First-principles data

compound & symmetry & method & remark & formation enthalpy [eV atom⁻¹] & lab value \\
\hline
MgSiO3 post-perovskite & Cmcm & LAK & doubtful: it includes the strain energy of another functional's geometry & -2.81 & MgSiO3 (enstatite, Pbca): formation enthalpy = -1545.6 kJ/mol (298 K, assessed for consistency with phase equilibria) \\
NaSr2AcSe4 & P2/m & MACE-MPA-0 (machine-learned potential) & - & -1.89 & - \\
rhombohedral Ag$_{4}$CaSb$_{2}$ & R$\bar{3}$m & DFT-LDA & doubtful: it includes the strain energy of another functional's geometry & -0.26 & - \\
rhombohedral PbCdF$_{6}$ & R$\bar{3}$ & SevenNet-l3i5 (machine-learned potential) & - & -1.91 & - \\
monoclinic BiCuBaSe$_{3}$ & P2$_{1}$/m & vdW-DF3-opt1 & doubtful: it includes the strain energy of another functional's geometry & -0.90 & - \\
monoclinic Os$_{2}$Se$_{5}$ & C2/m & optB86b-vdW & doubtful: it includes the strain energy of another functional's geometry & 0.20 & - \\
CaCuP & P63/mmc & HSE & doubtful: it includes the strain energy of another functional's geometry & -0.95 & - \\
trigonal SrP$_{2}$O$_{6}$ & P$\bar{3}$1m & r2SCAN+D4 & - & -2.56 & SrP2O6 (phase not stated): formation enthalpy = -587.5 kcal/mol, or -2.831 eV/atom (derived from vapour pressure data, Knudsen effusion) \\
cubic AlMo$_{2}$Ti & F$\bar{4}$3m & r²SCAN & - & -0.23 & - \\
trigonal InRaO$_{6}$I & P312 & GAM & - & -1.21 & - \\
CuInAg & P21/m & HSE & doubtful: it includes the strain energy of another functional's geometry & -0.01 & - \\
trigonal CGe$_{4}$Si & P3m1 & DFT-LDA & doubtful: it includes the strain energy of another functional's geometry & 0.43 & - \\
tetragonal ordered Ti$_{2}$Ge$_{0.5}$Si$_{0.5}$ & I422 & HSE & doubtful: it includes the strain energy of another functional's geometry & -0.68 & - \\
trigonal ScInRb$_{2}$S$_{4}$ & P$\bar{3}$m1 & LAK & - & -1.61 & - \\
monoclinic Ru$_{2}$O$_{3}$ & C2/c & SevenNet-l3i5 (machine-learned potential) & - & -0.76 & - \\
tetragonal PtRh$_{2}$Pd & I$\bar{4}$m2 & WC & doubtful: it includes the strain energy of another functional's geometry & 0.02 & - \\
orthorhombic SnAg$_{2}$BaS$_{4}$ & I222 & GGA-PBEsol & - & -0.80 & - \\
Hf2ZrTe3S2Se & Cm & optB88-vdW & - & -1.31 & - \\
orthorhombic WTiSi$_{2}$O$_{8}$ & Imm2 & r2SCAN+rVV10 & - & -2.73 & - \\
tetragonal ScSr$_{2}$ & I4/mmm & OFR2 & - & 0.29 & - \\
Al4PNSb2 & Amm2 & GGA-PBEsol & - & -0.22 & - \\
orthorhombic NbSi & Pnma & HSE & - & -0.65 & - \\
rhombohedral Mg$_{2}$GeZn$_{2}$O$_{5}$ & R3m & HSE & - & -1.74 & - \\
monoclinic Ga$_{3}$InSbAs$_{3}$ & Pm & r²SCAN & - & -0.36 & - \\